{"compound": "B8 BeTe", "method": "r2SCAN", "photon-energy span of the hyperbolic band [eV]": 0.00, "C* value in CIELAB colour space": 15, "lightness L*": 79, "a*": -11, "yellowness (b*)": 11, "minimum plasma frequency over polarization directions [eV]": 2.10}
{"compound": "BeGaBO4", "space_group": "R-3", "method": "r2SCAN, quasi-harmonic to first order", "r2SCAN-calculated average linear thermal expansivity at T = 300 K [ppm/K]": 2.8, "r2SCAN average linear TEC in the range 300–1000 K [ppm/K]": 5.2, "mode-averaged Grüneisen parameter at 300 K calculated with the r²SCAN functional": 0.52, "(∂P/∂T)_V at 300 K (r2SCAN) [MPa/K]": 1.40}
{"compound": "TaCuP2", "space_group": "I-42d", "method": "r2SCAN", "magnetization M [Bohr magnetons per atom]": 0.00}
{"compound": "hexagonal Pt₂Si", "method": "r2SCAN", "magnetization M [Bohr magnetons per atom]": 0.00}
{"compound": "Na₂ZnSnSe₄", "space_group": "I4̄2m", "method": "DD-r2SCANH with spin-orbit coupling", "calculated band gap [eV]": 2.84}
{"compound": "L12 PdCu₃", "space_group": "Pm3̄m", "system": "(211)-oriented surface", "method": "r2SCAN", "surface energy [J/m^2]": 1.76}
{"compound": "La₃CuAs₂Te₂", "space_group": "Fdd2", "method": "r2SCAN", "bulk modulus B0 [GPa]": 57}
{"compound": "RuInGa₂", "space_group": "P4̄2₁m", "method": "r2SCAN+rVV10", "magnetization M [Bohr magnetons per atom]": 0.00}
{"compound": "Cs3Na3Be3(BO3)4", "space_group": "R3m", "method": "PBEsol", "mean atomic volume [Å3/atom]": 13.9}
{"compound": "CoNiSi₄", "space_group": "R3̄m", "system": "(011̄2)-oriented surface, non-spin-polarized", "method": "r2SCAN", "surface energy [J/m^2]": 1.46}
{"compound": "K₄Ti₉O₂₀", "space_group": "C2", "method": "r2SCAN+U", "magnetization M [Bohr magnetons per atom]": 0.00}
{"compound": "Pt₂TiO₆", "space_group": "P4₂/mnm", "system": "pair: Pt Ti", "method": "PET-MAD, in a cluster expansion on structures that the potential relaxed and DFT didn't", "remark": "not scaled to DFT", "antisite defect fraction xAS(1000 K) from a DFT-scaled MLFF cluster expansion [%]": 66.7, "E_ord (MLIP-CE, scaled to DFT) [meV per atom]": 5}